Computed values

| Crystal | System | Method | Remark | Si-29 contact hyperfine constant [MHz] | Anisotropic part b of the silicon-29 hyperfine interaction (where A∥ = a + 2b) [MHz] |
|---|---|---|---|---|---|
| Si | rhenium in an interstitial position (Re(i)), charge 0, spin 1/2, about D2 symmetry, nucleus: Si with 4 Si at 2.35 to 2.39 Å and 1 Re at 2.72 Å, 2.72 Å from the atom with the most spin, mean of 2 alike, the lower in isotropic coupling's size of 2 such | DD-PBE0 on HSE06 geometries | sensitive to the k-mesh; rough, as it's sensitive to the k-mesh; the isotropic part lacks core polarization | 8.72 | -0.36 |